Calculated properties

| crystal | system | theory | remark | SOC correction to E<sub>F</sub> − E<sub>C</sub> in a rigid-band model of the pristine host at equal electron density [eV] |
|---|---|---|---|---|
| BP (F-43m) with a substitutional germanium concentration of 2.7×10²¹ cm⁻³ (6.25% of the boron sublattice) | periodically doped with neutral impurities, r2SCAN cell parameters from before doping | DFT (r2SCAN) | not checked against measurements | 0.000 |